{"formula": "Ti-Nb-Ru compound Ti₂Nb₃Ru₅", "sg": "P4/mmm", "xc": "HSE06", "remark": "without LO-TO splitting", "highest zone-center phonon frequency [cm⁻¹]": 310}
{"formula": "vanadium iridium cobalt germanide VIrCoGe", "sg": "P4mm", "xc": "LDA", "volume [Å³ per atom]": 12.6}
{"formula": "magnesium zinc mercury telluride MgZn₃Hg₂Te₆", "sg": "C2", "case": "biaxial ε∥ = -1.6%, (001) plane", "xc": "PET-OMAD-S (machine-learned potential)", "volume [Å³ per atom]": 30.6}
{"formula": "CaMn2O5", "sg": "Pmmn", "xc": "M06-SX", "net magnetic moment [μB per atom]": 0.00}
{"formula": "palladium manganese antimonide Pd₅Mn₂Sb", "sg": "I4/mmm", "xc": "r2SCAN+rVV10", "net magnetic moment [μB per atom]": 0.00}
{"formula": "silver niobium sulfide AgNbS₃", "sg": "P2₁/m", "xc": "LDA", "density of states within about 0.2 eV of the Fermi level [states/eV per atom]": 0.100}
{"formula": "magnesium gallium oxide Mg₂Ga₂O₅", "sg": "P6₃/mmc", "case": "in the unit cell of Mg₂In₂O₅", "xc": "r2SCAN", "median energy of the optical transitions [eV]": 7.628}
{"formula": "As1 K2 Li4 Sb1", "sg": "Pmm2", "case": "biaxial ε∥ = +0.75%, (001) plane", "xc": "MACE-MPA-0 (machine-learned potential)", "energy relative to the unstrained cell [meV/atom]": 0.472, "mean in-plane stress, positive in tension [GPa]": 0.387}